First-principles data

Within PBEsol, a neutral Ir-on-Co antisite in IrCoNiAl3 (P4mm) (24-atom cell) is found to have a near-Fermi-level density of states (DOS, window half-width ≈ 0.4 eV) of 0.390 states/eV per atom, a spin polarisation of the electronic states near the Fermi level of 5.70 %, a total spin magnetic moment of the cell of 1.267 Bohr magnetons and a largest atomic spin magnetic moment of 0.460 Bohr magnetons.